Calculated properties

| crystal | space group | functional | remark | result |
|---|---|---|---|---|
| Sn4Se3S5 | Cm | rVV10 | - | average volume per atom 24.9 A^3/atom |
| RhPdCu6 | P4/mmm | r2SCAN | doubtful | mean density of states in a window of roughly ±0.2 eV centred on EF 0.641 states/eV per atom |
| Mg4Cd2Te3S3 | P1 | r2SCAN | - | average volume per atom 28.5 A^3/atom |
| TiNiAl2 | Cmcm, orthorhombic | r2SCAN | - | density ρ 4.653 g cm⁻³; mean NN distance 2.385 Å; a-axis length 3.964 Å; unit cell dimension b 9.239 Å; unit-cell parameter c 6.256 Å; average Ti-site bond length (13 nearest neighbors) 2.896 Å |